DFT results

The Ta_Mo[0] defect in MoTaS4 in P-6m2 (24-atom cell, chemical potentials of the pure elements) was studied in SCAN (remark: doubtful: it includes the strain energy of another functional's geometry), where its E_form equals -0.63 eV.
Within DFT (PBEsol), a (110) film of Ti2TaIr (about 9 Å thick, with Ni for the outermost Ir) is found to have a WF of 4.24 eV.
The (100) surface of BaAg2SiS2Te2 in C2 (7.1 Å film) was studied in DFT (PBEsol), where its ionisation energy equals 5.35 eV.
FePrSi in P4/nmm was studied in r2SCAN meta-GGA (remark: doubtful: the cell isn't fully relaxed), where its DOS near EF (about ±0.2 eV) equals 3.830 states/eV per atom, its spin polarisation in the vicinity of the Fermi level equals 88.59 % and its maximum atom-resolved spin moment equals 2.670 μ_B.
The K_i[0] defect in KCsSiH6 in F-43m (72-site supercell) was studied in DFT-LDA (remark: doubtful), where its net spin magnetisation per cell equals 0.277 μ_B and its maximum atom-resolved spin moment equals 0.005 μ_B.
The (010) surface of MgZn4Se4Te in Imm2 (6.1 Å film) was studied in SG4, where its ionisation energy equals 5.14 eV.
Within r2SCAN meta-GGA, the V_Pb[0] defect (site 2 of 3) in Pb3MgS3Se in R3m (32-atom cell, chemical potentials of the pure elements) is found to have an E_form of 2.33 eV.
Within OFR2, the C_N defect (site 2 of 4) in Al2Ga3InN6 in Pmm2 (1 in every 12 substituted) (remark: doubtful: the moment doesn't fit the electron count, so bands are partly filled on this k-mesh) is found to have a calculated largest energy gap near the Fermi level of 1.207 eV and a calculated ε(lowest unoccupied) − ε(highest occupied) of 0.000 eV.
Within DFT (PBEsol), Ni4PtCo4(1 1 0) surface in I4/mmm (t_film = 5.3 Å) is found to have a WF of 5.02 eV.
Pt8Rh in I4/mmm was studied in DFT-LDA, where its DOS near EF (about ±0.4 eV) equals 1.608 states/eV per atom.
The (001) surface of Mg6Pt5Ag in P2/m (6.8 Å film) was studied in HISS, where its calculated VBM–CBM gap equals 0.00 eV.
Fe4RuZr5 in P4/mmm was studied in DFT (PBEsol), where its ΔHf equals -0.31 eV per atom.
The (010) surface of Pb3SnSe2Te2 in Cm (8.8 Å film) was studied in DFT (PBEsol), where its ionisation energy equals 4.57 eV.
The Sn_Al defect in AlFe4Si3 in P4/mmm (1 in every 4 substituted) was studied in r2SCAN meta-GGA, where its DOS near EF (about ±0.4 eV) equals 0.256 states/eV per atom.
Within r2SCAN meta-GGA, the (11-20) surface of BaMgCu2 in P63/mmc (9.0 Å film) is found to have a surface energy per unit area of 0.69 J/m^2.
Within r2SCAN+rVV10, Fe2Ta2LaSr3O12 in P1 is found to have a DOS near EF (about ±0.4 eV) of 0.159 states/eV per atom, a spin polarisation in the vicinity of the Fermi level of -100 % and a maximum atom-resolved spin moment of 3.843 μ_B.
Within DFT (PBEsol), the Pd_Ti[0] defect (site 1 of 2) in Pd12Ti3Y in P4/mmm (32-atom cell, chemical potentials of the pure elements) is found to have an E_form of 2.75 eV.
Within DFT-LDA, the Bi_V defect in VRb2As2 in Ibam (1 in every 6 substituted) is found to have a net spin magnetisation per cell of 4 μ_B and a maximum atom-resolved spin moment of 1.514 μ_B.
Zn3Pd in C2/m was studied in r2SCAN meta-GGA, where its a-axis length equals 5.353 angstrom, its cell parameter along the b axis equals 5.353 angstrom and its cell parameter along the c axis equals 8.191 angstrom.
Within r2SCAN+rVV10, Al15Ag2NiTi3 in Cm is found to have an average volume per atom of 15.9 A^3/atom.
Within PBEsol+SOC, NiNa2KO2 in I4/mmm (remark: doubtful: the average over energy may be far from the value at the Fermi level itself, and can even change the other way) is found to have a DOS near EF (about ±0.4 eV) of 0.449 states/eV per atom.
Within HSE06 hybrid DFT, LiNbO3-type SnZnO3 is found to have a modulus of rigidity (Hill average) of 86.13 GPa, a VRH-averaged elastic modulus E of 225.4 GPa, an elastic stiffness c11 of 339.5 GPa, an elastic stiffness c12 of 156.1 GPa, an elastic stiffness c13 of 127.1 GPa and an elastic stiffness c33 of 278.8 GPa.
Within SevenNet-0 (machine-learned potential), the Si_Ge defect in Ti2Hf3Ge3 in P6_3/mcm (1 in every 12 substituted) is found to have a substitutional energy of -0.19 eV.
Within HISS, the (100) surface of Ta6Nb5 in C2/m (11.7 Å film) is found to have a calculated VBM–CBM gap of 0.00 eV.